Simulation summary

gas-phase dissociative electron attachment e⁻ + GaH2(OtBu) → GaH(OtBu) + H⁻ by ωB97M-V//ωB97X-D3(BJ) (remark: not checked against measurements) → Eth (thermochemical, 0 K) 2.57 eV
the gas-phase dissociative ionization e⁻ + TeOF2 → TeF2⁺ + O + 2 e⁻ by ωB97M-V//ωB97X-D3(BJ) (remark: not checked against measurements) → Eth (thermochemical, 0 K) 13.45 eV
the gas-phase dissociative ionization e⁻ + Co(CO)3(NO) → Co(CO)2(NO)⁺ + CO + 2 e⁻ by B2GP-PLYP-D3(BJ)//ωB97X-D3(BJ) (remark: not checked against measurements) → Eth (thermochemical, 0 K) 8.94 eV
gas-phase dissociative electron attachment e⁻ + SnH3(NMe2) → SnH2(NMe2)⁻ + H by PBE0-D3(BJ)//ωB97X-D3(BJ) (remark: not checked against measurements) → Eth (thermochemical, 0 K) 1.06 eV
the gas-phase dissociative electron attachment e⁻ + GeH2(NHMe2) → GeH(NHMe2) + H⁻ by CCSD(T)//ωB97X-D3(BJ) (remark: not checked against measurements) → Eth (thermochemical, 0 K) 2.33 eV
gas-phase negative ion formation via e⁻ + MnH(CO)3 → Mn(CO)3⁻ + H by B2GP-PLYP-D3(BJ)//ωB97X-D3(BJ) (remark: not checked against measurements; a ground state's spin is unsure; spin-contaminated) → Eth (thermochemical, 0 K) 2.02 eV
gas-phase electron–MoO2S collision process yielding the MoOS⁺ fragment ion, a neutral O atom and 2 free electrons by B2GP-PLYP-D3(BJ)//ωB97X-D3(BJ) (remark: not checked against measurements) → Eth (thermochemical, 0 K) 14.19 eV
gas-phase reaction e + Zr(SiH3)4 → Zr(SiH3)3⁺ + SiH3⁻ + e (ion-pair formation, rearranged cation) by B2GP-PLYP-D3(BJ)//ωB97X-D3(BJ) (remark: not checked against measurements) → Eth (thermochemical, 0 K) 6.70 eV